Simulation summary

N replacing O in the Ru(0001) / a-SiO2 / Ru(0001) stack with 1.1 O atoms per nm² in excess, 1.2 Å from the electrode's outer plane at interface 1, at a site bonded to 1 Ru + 1 Si, 10.5×10¹³ per cm²
functional: DFT (r2SCAN)
remark: one site in one model; the defect moves or rebonds away from this site; only its sign was checked against measurements
change in electron barrier height, ΔΦB,n (positive = higher EWF): -0.21 eV

O-for-N substitution in the TiN(001)/a-ZrO2/TiN(001) stack, 4.2 Å inside the electrode from interface 1, at a site bonded to 6 Ti, 8.6×10¹³ per cm²
functional: LAK
remark: one site in one model; the oxide holds a little charge at the Fermi level; only its sign was checked against measurements
change in electron barrier height, ΔΦB,n (positive = higher EWF): -0.02 eV

Mg on Hf's site in a stack of monoclinic HfO2(001) between Ti3AlC(001) electrodes, 2.9 Å from the electrode's outer plane at interface 1, at a site bonded to 6 O, 7.5×10¹³ per cm²
functional: hybrid DFT (HSE06)
remark: one site in one model; run without spin; only its sign was checked against measurements
change in electron barrier height, ΔΦB,n (positive = higher EWF): 0.30 eV

interstitial hydrogen in a monoclinic HfO2(010) stack between TiN(001) electrodes, enriched by 7.5 O per nm², 2.1 Å from the electrode's outer plane at interface 1, 9.4×10¹³ per cm²
functional: DFT (r2SCAN)
remark: one site in one model; only its sign was checked against measurements
change in electron barrier height, ΔΦB,n (positive = higher EWF): -0.01 eV

O vacancy in a stack of orthorhombic Hf0.5Zr0.5O2 between TiN(111) electrodes, 3.6 Å from the electrode's outer plane at interface 2, in the orthorhombic Hf0.5Zr0.5O2, at a site bonded to 2 Hf + 1 Zr, 6.3×10¹³ per cm²
functional: DFT (r2SCAN)
remark: one site in one model; the oxide holds a little charge at the Fermi level; only its sign was checked against measurements
change in electron barrier height, ΔΦB,n (positive = higher EWF): 0.06 eV

interstitial H in a stack of monoclinic HfO2(010) between W(110) electrodes with 5.6 more O per nm², 3.3 Å inside the electrode from interface 1, 9.4×10¹³ per cm²
functional: DFT-PBEsol
remark: one site in one model; only its sign was checked against measurements
change in electron barrier height, ΔΦB,n (positive = higher EWF): 0.00 eV

interstitial H in a stack of monoclinic HfO2(010) between Mo(110) electrodes, 3.2 Å inside the electrode from interface 1, 9.4×10¹³ per cm²
functional: LAK
remark: one site in one model; only its sign was checked against measurements
change in electron barrier height, ΔΦB,n (positive = higher EWF): -0.03 eV

Al-for-N substitution in the TiN(001)/a-Al2O3/TiN(001) stack, 1.8 Å from the electrode's outer plane at interface 1, at a site bonded to 1 Al + 5 Ti, 8.6×10¹³ per cm²
functional: LAK
remark: one site in one model; the defect moves or rebonds away from this site; includes a wider rearrangement of the stack; only its sign was checked against measurements
change in electron barrier height, ΔΦB,n (positive = higher EWF): -0.32 eV

Si replacing Hf in the TaN(001)/m-HfO2(001)/TaN(001) MIM stack, 2.5 Å from the electrode's outer plane at interface 1, at a site bonded to 1 N + 6 O, 7.5×10¹³ per cm²
functional: LAK
remark: one site in one model; includes a wider rearrangement of the stack; only its sign was checked against measurements
change in electron barrier height, ΔΦB,n (positive = higher EWF): 0.06 eV

Al site occupied by La in a stack of amorphous Al2O3 between two W(110) contacts with an extra 6.2 O per nm², 2.9 Å from the electrode's outer plane at interface 1, at a site bonded to 4 O, 8.8×10¹³ per cm²
functional: LAK
remark: one site in one model; includes a wider rearrangement of the stack; only its sign was checked against measurements
change in electron barrier height, ΔΦB,n (positive = higher EWF): 0.28 eV

N on O's site in a stack of amorphous HfO2 and amorphous SiO2 between TiN(001) electrodes with 1.7 more O per nm², 2.1 Å from the electrode's outer plane at interface 2 (with the amorphous SiO2), at a site bonded to 1 Si + 1 Ti, 8.6×10¹³ per cm²
functional: LAK
remark: one site in one model; only its sign was checked against measurements
change in electron barrier height, ΔΦB,n (positive = higher EWF): 0.12 eV

V_N in an amorphous-Al2O3 stack between TaN(001) electrodes, 4.4 Å inside the electrode from interface 1, at a site bonded to 6 Ta, 8.0×10¹³ per cm²
functional: LAK
remark: one site in one model; includes a wider rearrangement of the stack; only its sign was checked against measurements
change in electron barrier height, ΔΦB,n (positive = higher EWF): 0.05 eV

Si on Ru's site in a stack of amorphous HfO2 between Ru(0001) electrodes, in the electrode's outer plane at interface 1, at a site bonded to 1 Hf + 9 Ru, 10.5×10¹³ per cm²
functional: LAK
remark: one site in one model; only its sign was checked against measurements
change in electron barrier height, ΔΦB,n (positive = higher EWF): -0.06 eV

N vacancy in an O-enriched stack of amorphous Ta2O5 between TiN(001) electrodes, 5.2 extra O per nm², 4.3 Å inside the electrode from interface 1, at a site bonded to 6 Ti, 8.6×10¹³ per cm²
functional: hybrid DFT (HSE06)
remark: one site in one model; only its sign was checked against measurements
change in electron barrier height, ΔΦB,n (positive = higher EWF): 0.06 eV

Si site occupied by Mg in a stack of amorphous SiO2 between two Mo(110) contacts with an extra 1.8 O per nm², 3.2 Å from the electrode's outer plane at interface 1, in the amorphous SiO2, at a site bonded to 4 O, 8.9×10¹³ per cm²
functional: DFT (r2SCAN)
remark: one site in one model; includes another atom's leaving its site; includes a wider rearrangement of the stack; only its sign was checked against measurements
change in electron barrier height, ΔΦB,n (positive = higher EWF): -0.10 eV

C in place of O in the a-SiO2 stack between TiN(001) electrodes, with an added 1.7 O/nm², 2.7 Å from the electrode's outer plane at interface 1, at a site bonded to 2 Si + 1 Ti, 8.6×10¹³ per cm²
functional: DFT (r2SCAN)
remark: one site in one model; the defect moves or rebonds away from this site; includes another atom's leaving its site; another form of the defect shifts it differently; only its sign was checked against measurements
change in electron barrier height, ΔΦB,n (positive = higher EWF): 0.53 eV

N_i in an m-HfO2(010) stack with Pt(111) electrodes on both sides, 1.2 Å from the electrode's outer plane at interface 1, 9.4×10¹³ per cm²
functional: LAK
remark: one site in one model; run without spin; only its sign was checked against measurements
change in electron barrier height, ΔΦB,n (positive = higher EWF): 0.04 eV

O interstitial in an Ru(0001)/amorphous Al2O3/Ru(0001) stack, 1.4 Å from the electrode's outer plane at interface 1, 10.5×10¹³ per cm²
functional: DFT-PBEsol
remark: one site in one model; includes a wider rearrangement of the stack; only its sign was checked against measurements
change in electron barrier height, ΔΦB,n (positive = higher EWF): -0.18 eV

H on O's site in a stack of orthorhombic Hf0.5Zr0.5O2 between W(001) electrodes with 6.0 more O per nm², 1.2 Å from the electrode's outer plane at interface 1, at a site bonded to 1 W + 2 Zr, 7.5×10¹³ per cm²
functional: DFT-PBEsol
remark: one site in one model; the defect moves or rebonds away from this site; includes another atom's leaving its site; includes a wider rearrangement of the stack; only its sign was checked against measurements
change in electron barrier height, ΔΦB,n (positive = higher EWF): -0.05 eV

C interstitial in an Mo(110)/amorphous Al2O3/Mo(110) stack, 1.3 Å from the electrode's outer plane at interface 1, 8.9×10¹³ per cm²
functional: hybrid DFT (HSE06)
remark: one site in one model; includes a wider rearrangement of the stack; another form of the defect shifts it differently; only its sign was checked against measurements
change in electron barrier height, ΔΦB,n (positive = higher EWF): -0.24 eV

F_i in the W(110)/a-SiO2/W(110) stack with 1.8 excess O per nm², 1.6 Å from the electrode's outer plane at interface 1, 8.8×10¹³ per cm²
functional: hybrid DFT (HSE06)
remark: one site in one model; only its sign was checked against measurements
change in electron barrier height, ΔΦB,n (positive = higher EWF): 0.07 eV